## dimerized Si(100) (2×1) with a monolayer of F, one on each dimer atom, N atom (bonded to 2 C and Zr, and to Si of the surface) of intact adsorbed ZrCp(NMe2)3, adsorbed at an areal density of 0.85/nm²
r2SCAN ΔSCF on r2SCAN+rVV10 geometries results
remark: its lab check passed, but had no case like this; at best metastable, as a reacted form is lower
N 1s BE (vs. E_vac of the adsorbate-free surface, one-point calibration to experiment): 404.88 eV

## clean (111) surface of copper, N atom (bonded to 2 C and Zr; N-C 1.45 to 1.46 Å, N-Zr 2.08 Å) of intact adsorbed Zr(NEtMe)4, adsorbed at an areal density of 0.67/nm²
r2SCAN ΔSCF on r2SCAN+rVV10 geometries results
remark: its lab check passed, but had no case like this; the hole is probably overscreened in this small cell; a charge-transfer final state, so the main line may lie higher
N 1s core-level binding energy (CLBE, Fermi-level reference, aligned to one measured peak): 397.84 eV

## clean AlN(10-10) surface, N atom (bonded to N, and to N of the surface) of intact adsorbed N2O, adsorbed at an areal density of 1.08/nm²
HSE06 ΔSCF on r2SCAN+rVV10 geometries results
remark: its lab check passed, but had no case like this
N 1s BE (vs. E_vac of the adsorbate-free surface, one-point calibration to experiment): 405.01 eV
EB(N 1s) − EB(substrate N 1s): 3.89 eV

## bare Si0.5Ge0.5(100), with buckled dimers (p(2×2)), N atom (in N2, which has no bond to the surface; bonded to N; one of 2 alike) of reacted N2O (split into N2 (with no bond to the surface) and O (on Si)), coverage 0.82 per nm²
HSE06 ΔSCF on r2SCAN+rVV10 geometries results
remark: one random arrangement of the alloy; other products may be lower; less sure, as electrons probably drifted into a level that the hole pulls down; a charge-transfer final state, so the main line may lie higher
N 1s BE (vs. E_vac of the adsorbate-free surface, one-point calibration to experiment): 406.40 eV

## clean (0001) surface of ruthenium, N atom (bonded to C and W, and to Ru of the surface) of intact adsorbed W(NtBu)2(NMe2)2, adsorbed at an areal density of 0.63/nm²
r2SCAN ΔSCF on r2SCAN+rVV10 geometries results
remark: its lab check passed, but had no case like this; partly dissociated, with a bond stretched by over 18%; at best metastable, as a reacted form is lower
N 1s core-level binding energy (CLBE, Fermi-level reference, aligned to one measured peak): 397.05 eV

## 4H-SiC (11-20), clean, N atom (bonded to 2 H and C, and to Si of the surface) of intact adsorbed aniline, adsorbed at an areal density of 0.93/nm²
HSE06 ΔSCF on r2SCAN+rVV10 geometries results
N 1s BE (vs. E_vac of the adsorbate-free surface, one-point calibration to experiment): 405.79 eV

## Al2O3 on InGaZn4O7 (both amorphous), added N atom (bonded to 1 O at 1.54 Å and 3 Al at 1.89 to 1.96 Å; 5.3 Å into the amorphous Al2O3 from the interface) at an O vacancy with added N (charge +1; 5.3 Å into the amorphous Al2O3 from the interface) in a stack
r2SCAN ΔSCF on HSE06 geometries results
remark: atoms' shifts narrowly missed their lab check; one small model of the interface; a final state kept from drawing electrons into an empty level
core-level N 1s binding energy (on a scale that puts the mean O 1s line of the amorphous Al2O3 at 531 eV, calibrated to one measured line of each element): 399.07 eV

## NH-terminated TiN(111) (1 ML of NH on the sites of the next N layer), N atom (in C6H18N3Zr; bonded to 2 C and Zr; accepting an H bond from N; one of 3 alike) of the adsorbed product of the step N-H* + Zr(NMe2)4 → N-Zr(NMe2)3* + HNMe2, adsorbed at an areal density of 1.08/nm²
r2SCAN ΔSCF on r2SCAN+rVV10 geometries results
remark: its lab check passed, but had no case like this; an idealized termination; the product may have lower forms; the hole is probably overscreened in this small cell
N 1s core-level binding energy (CLBE, Fermi-level reference, aligned to one measured peak): 398.02 eV
EB(N 1s) − EB(substrate N 1s): 0.80 eV
final-state term of ΔEB(N 1s) relative to the substrate peak: 1.64 eV

## hydroxylated α-Al2O3(0001) slab carrying 15.3 bridging OH groups per square nanometer of surface, N atom (in C12H29N3Ta; bonded to 2 C and Ta; one of 2 alike) of the adsorbed product of the step O-H* + Ta(NtBu)(NEt2)3 → O-Ta(NtBu)(NEt2)2* + HNEt2, adsorbed at an areal density of 0.73/nm²
r2SCAN ΔSCF on r2SCAN+rVV10 geometries results
remark: its lab check passed, but had no case like this; the product may have lower forms
N 1s BE (vs. E_vac of the adsorbate-free surface, one-point calibration to experiment): 401.39 eV

## clean InAs(110) surface, N atom (in H3N2; bonded to 2 H and N, and to In of the surface) of the adsorbed product of the step N2H4 → NHNH2* + H* (N2H4 dissociates at a bond to H), adsorbed at an areal density of 0.64/nm²
r2SCAN ΔSCF on r2SCAN+rVV10 geometries results
remark: its lab check passed, but had no case like this; the product may have lower forms
N 1s BE (vs. E_vac of the adsorbate-free surface, one-point calibration to experiment): 404.78 eV

## hydroxylated β-Ga2O3(010), with 5.8 terminal OH and 5.8 bridging OH per nm², N atom (in C6H18N3Zr; bonded to 2 C and Zr; one of 2 alike) of the adsorbed product of the step O-H* + Zr(NMe2)4 → O-Zr(NMe2)3* + HNMe2, coverage 0.73 per nm²
r2SCAN ΔSCF on r2SCAN+rVV10 geometries results
remark: its lab check passed, but had no case like this; the product may have lower forms
N 1s BE (vs. E_vac of the adsorbate-free surface, one-point calibration to experiment): 402.09 eV

## clean (110) surface of tantalum, N atom (bonded to 2 C and Hf, and to Ta of the surface; one of 2 alike) of intact adsorbed HfCp(NMe2)3, adsorbed at an areal density of 0.81/nm²
r2SCAN ΔSCF on r2SCAN+rVV10 geometries results
remark: its lab check passed, but had no case like this; partly dissociated, with a bond stretched by over 18%
N 1s core-level binding energy (CLBE, Fermi-level reference, aligned to one measured peak): 398.71 eV